Computed values

According to r²SCAN, MnAl₂VSe₅ in P3m1, no. 156 has a density of 4.42 g/cm³ and a cohesive energy of the solid of 4.06 eV/atom.
At the r²SCAN+U level, brannerite-type MnV₂O₆ (remark: the magnetic order is undecided) shows a magnetic moment of 0.56 μB/atom.
At the G0W0 with spin-orbit coupling level, Bi₂O₃ in Pmn2₁, no. 31 shows a calculated band gap Eg of 3.86 eV. In the lab, Bi2O3 (phase not stated) shows a band gap of 2.8 eV (n-type electrode).
At the r²SCAN+rVV10 level, GaMoSbSe₅ in C2, no. 5 shows a density of 5.70 g/cm³, a ΔE vs. competing phases of 48 meV atom⁻¹ and a cohesive energy of the solid of 3.71 eV/atom.
At the r²SCAN level, VMoC in C2/m, no. 12 shows a density of 7.52 g/cm³, a ΔE vs. competing phases of 115 meV atom⁻¹, a cohesive energy of the solid of 6.28 eV/atom and a Fermi-level density of states of 0.56 per eV per atom.
According to r²SCAN, ordered Ga₁.₅Al₀.₅O₃ in P1̄, no. 2 has a shear modulus of elasticity of 88 GPa and a Young's modulus of elasticity of 228 GPa.
According to r²SCAN+U, InMoO₃ in R3c, no. 161 has a formation energy of -1.90 eV/atom.
According to r²SCAN, AgScMoO₅ in Pca2₁, no. 29 has an atomic volume of 12.7 Å^3/atom.
According to r²SCAN, Ba₄CuInBi₄ in Pmmm, no. 47 has an atomic volume of 37.0 Å^3/atom.
At the r²SCAN level, NiPd₆Hg₅ in P4/mmm, no. 123 shows an atomic volume of 16.8 Å^3/atom.
At the r²SCAN level, Sc₂(CN₂)₃ in R3̄c, no. 167 shows an atomic volume of 13.5 Å^3/atom.
At the r²SCAN level, V₅Mn₂Zn₃ in Pmma, no. 51 shows a maximum local magnetic moment of 3.08 μB, a μ_0M_s of 0.06 T and a modulus of the electron spin polarization P(EF) of 4 %.
According to r²SCAN+rVV10, BiCu₃O₄ in P1, no. 1 has a formation energy of -0.84 eV/atom.
At the r²SCAN level, CrHf3N5 in Cm shows an atomic volume of 11.5 Å^3/atom.
According to r²SCAN+U, CsTiO2 in I-42d has a bulk elastic modulus of 52 GPa.
At the r²SCAN level, the (10-10) surface of InNb6Te3Se5 in P-6 (another cut) shows a γ_surf of 0.64 J/m2.